Within PBEsol+DMFT, MgMnIn4S8 (space group No. 160) (remark: not the ground state) is found to have a largest lasting moment of a d shell in the paramagnet of 4.483 μB and a largest instantaneous moment of a d shell of 4.528 μB.
The (101) surface of Zr5RuFe4 (space group P4/mmm) (12.4 Å film) was studied in GGA-PBEsol, where its surface energy equals 2.69 J/m².
The point defect O_N (site 2 of 4) in ScGa3Al2N6 (space group No. 146) (substitution level 1/24) was studied in r²SCAN, where its lattice constant a equals 5.604 Å, its lattice constant c equals 15.32 Å, its mean distance from the doped site to its 4 nearest neighbours equals 2.048 Å and its change in volume per atom equals 0.896 %.
The point defect Cd_Hg in MgHgSi2P4 (space group No. 82) (substitution level 1/5) was studied in HSE, where its computed widest gap near the Fermi level equals 2.198 eV and its computed gap between filled and empty levels equals 2.198 eV.
Within r²SCAN, TbAg2Si2 (space group No. 139) is found to have a density of states within about 0.2 eV of the Fermi level of 0.804 states/eV per atom, a spin polarisation near the Fermi level of -75.51 % and a largest spin moment on one atom of 5.809 μB.
Mg substituting for Al in Al6Ge5 (space group R-3c) (1 in 24) was studied in HSE (remark: doubtful: it includes the strain energy of another functional's geometry), where its substitution energy equals 0.35 eV.
Gd4RhIn (space group No. 216) was studied in r²SCAN, where its density of states within about 0.4 eV of the Fermi level equals 0.870 states/eV per atom, its spin polarisation near the Fermi level equals 11.73 %, its shear modulus (Hill average) equals 26.41 GPa, its Young's modulus (Hill average) equals 69.16 GPa, its elastic constant C11 equals 96.86 GPa and its elastic constant C12 equals 42.22 GPa.
Sr2HfPbO6 (010) (space group No. 14) (film thickness 8.8 Å) was studied in r²SCAN, where its electron affinity equals 4.37 eV.
Sc6GeTe5 (010) (space group No. 12) (film thickness 6.1 Å) was studied in GGA-PBEsol, where its density of states within about 0.2 eV of the Fermi level equals 0.592 states/eV per atom.
Within r²SCAN, the neutral point defect Ti_La in LaTi2FeO6 (space group No. 146) (40-atom cell, chemical potentials of the pure elements) is found to have a defect formation energy of 2.18 eV.
Li4CuNCl2 (100) (space group No. 71) (film thickness 9.0 Å) was studied in GGA-PBEsol, where its surface energy equals 0.95 J/m².
Within HSE, the neutral point defect Ge_Sn (site 1 of 3) in SnGe (space group No. 187) (36-atom simulation cell) is found to have a computed gap between filled and empty levels of 0.000 eV.
The point defect W_Zr (site 2 of 4) in Zr5Te6 (space group No. 164) (substitution level 1/15) was studied in r²SCAN, where its lattice constant a equals 11.76 Å, its lattice constant c equals 7.128 Å, its mean distance from the doped site to its 6 nearest neighbours equals 2.847 Å and its change in volume per atom equals -1.347 %.
Within r2SCAN+rVV10, ScInS3 (space group No. 11) is found to have an energy of formation of -1.49 eV per atom.
Within HISS+SOC, CdSiN2 (110) (space group No. 122) (film thickness 16.9 Å) is found to have a computed band gap of 3.41 eV.
Ag9Cu (110) (space group No. 123) (film thickness 6.1 Å) was studied in r²SCAN, where its computed band gap equals 0.00 eV.
Ba3SrNb2O9 (space group No. 164) was studied in PBE0, where its computed widest gap near the Fermi level equals 5.213 eV and its computed gap between filled and empty levels equals 5.213 eV.
Within r2SCAN+SOC, C15 TaV2 (space group No. 227) is found to have a density of states within about 0.4 eV of the Fermi level of 1.258 states/eV per atom.
rhombohedral barium titanate (space group No. 160) was studied in N12, where its elastic constant C44 equals 37.44 GPa, its Poisson's ratio (Hill average) equals 0.305, its longitudinal speed of sound in a polycrystal equals 5.378 km/s, its transverse speed of sound in a polycrystal equals 2.849 km/s and its elastic Debye temperature equals 405.8 K. Experimentally, BaTiO3 (P4mm) has a Poisson's ratio of 0.31 (ceramic, density 5.5 g/cm3), a longitudinal speed of sound of 5.47 km/s (thickness mode of piezoelectric plate) and a transverse speed of sound of 3160 m/s (298 K, poled ceramic, constant D).
Within r2SCAN+SOC, the point defect As_Ta in rock salt tantalum carbide (substitution level 1/27) is found to have a density of states within about 0.4 eV of the Fermi level of 0.265 states/eV per atom.
Within HSE, SrZn (001) (space group No. 62) (film thickness 15.5 Å) is found to have a density of states within about 0.2 eV of the Fermi level of 0.672 states/eV per atom.
ruthenium trioxide (11-20) (space group No. 182) (film thickness 9.4 Å) was studied in HSE, where its computed band gap equals 0.00 eV.
Within GGA-PBEsol, the neutral point defect V_Zn (next to 3 Se and 1 Te) in Zn4Se3Te (space group No. 38) (32-atom cell, chemical potentials of the pure elements) is found to have a defect formation energy of 2.61 eV.
Within mTASK, a neutral Mn vacancy in MnFe2Al (space group F-43m) (32-atom cell) is found to have a density of states within about 0.4 eV of the Fermi level of 0.691 states/eV per atom, a spin polarisation near the Fermi level of -6.12 %, a net spin moment of the cell of 20.25 μB and a largest spin moment on one atom of 3.734 μB.